Computed values

| formula | system | functional | d_TS(N–O), reacting atoms [Å] | d_TS(N–Ti), reacting atoms [Å] | d_TS(O–Ti), reacting atoms [Å] |
|---|---|---|---|---|---|
| bare TiN(100) slab | reaction Mo(MeCp)(CO)2(NO) → O* + C8H7MoNO2* (Mo(MeCp)(CO)2(NO) = dicarbonyl(methylcyclopentadienyl)(nitrosyl)molybdenum) at a full inhibitor layer of aniline (bound by aniline → C6H6N* + ½ H2; 4.5 per nm²), less one molecule per cell,, cell footprint 1.78 nm² | r²SCAN+rVV10 | 1.80 | 1.91 | 1.93 |